{"compound": "pristine TiN(100)", "system": "reaction RuCp2 → C10H9Ru* + H* (by C-H scission, with the H going to the surface's N; RuCp2 = bis(cyclopentadienyl)ruthenium) at a full inhibitor layer of butanethiol (bound by BuSH → C4H9S* + ½ H2; 5.6 per nm²), A = 1.78 nm², P = 10 Pa", "method": "transition-state theory on rev-vdW-DF2//r²SCAN+rVV10", "remark": "not checked against measurements; from a constrained structure, not a true saddle; the final products' energy is unknown; the inhibitors move aside, over an unknown barrier; the reference layer relaxed to a lower form; with estimated vibrations", "log10 of net reaction events per site per second at 150 °C, disregarding competing reactions": -74.9, "log10 of net reaction events per site per second at 250 °C, disregarding competing reactions": -60.6, "log10 of net reaction events per site per second at 350 °C, disregarding competing reactions": -50.8}
{"compound": "Ca + Bi system (two neutral atoms in free space)", "system": "most stable electronic state found", "method": "scalar-relativistic r²SCAN", "energy of the next electron configuration found above the lowest at 2.6 Å separation [eV]": 0.61}
{"compound": "non-crystalline SiO2 carrying 4.1 OH per nm² of surface", "system": "surface O atom (bonded to Si, and to C of the adsorbate; 2.3 Å below the adsorbate-free surface's top heavy atom) beside reacted CO2 (inserted into a surface Si-O bond), θ = 0.69 nm⁻²", "method": "r²SCAN+rVV10", "remark": "one small patch, and a learned potential made the glass; the surface is metastable, as it has a lower form; other products may be lower", "interatomic distance between bonded O and Si atoms [Å]": 1.67, "d(O–C_ads) [Å]": 1.33}
{"compound": "non-crystalline HfO2 with 6.7 surface OH groups per square nanometer", "system": "inhibitor layer of pinacolborane (bound by HBpin + H* → BC6H12O2* + H2), supercell area of 1.19 nm²", "method": "optB88-vdW//r²SCAN+rVV10", "remark": "r2SCAN+rVV10 missed its lab check on layers' densities and losses; one patch of a glass that a learned potential made; sensitive to the site", "reaction energy per added molecule from 0 to 0.8 per nm² [eV]": -1.89, "reaction energy per added molecule from 0.8 to 1.7 per nm² [eV]": -1.76, "reaction energy per added molecule from 1.7 to 2.5 per nm² [eV]": -1.58}
{"compound": "pristine Mo(110)", "system": "MoOCl4 adsorbed on a full inhibitor layer of acetylacetone (enol) (bound by Hacac → C5H7O2* + ½ H2; 3.3 per nm²), less one molecule per cell,, A = 1.54 nm², P = 10 Pa", "method": "transition-state theory on rev-vdW-DF2//r²SCAN+rVV10", "remark": "not checked against measurements; with estimated vibrations", "log10 of the equilibrium fractional coverage by the intact molecule at 400 °C, ignoring reactions": 0.0}
{"compound": "Zn0.67Mg0.33O:Be (8.33 cat%), layered hexagonal structure with the layers fixed flat", "system": "zero external stress, random alloy modelled by one Zn28Mg16Be4O48 SQS", "method": "HSE06 on r²SCAN+rVV10 geometries", "remark": "not checked against measurements", "energy relative to the wurtzite phase [meV per formula unit]": 92.5}
{"compound": "Ti3P-type Nb3Si", "space_group": "P42/n", "method": "RPBE//rev-vdW-DF2", "remark": "not checked against measurements", "free energy of formation at 200 °C from harmonic phonons [eV per atom]": -0.421, "free energy of formation at 300 °C from harmonic phonons [eV per atom]": -0.416, "free energy of formation at 400 °C from harmonic phonons [eV per atom]": -0.411}
{"compound": "gas-phase dissociative electron attachment e⁻ + SnCp → Sn⁻ + Cp", "method": "ωB97M-V//ωB97X-D3(BJ)", "remark": "not checked against measurements", "0 K thermochemical threshold energy [eV]": 1.21}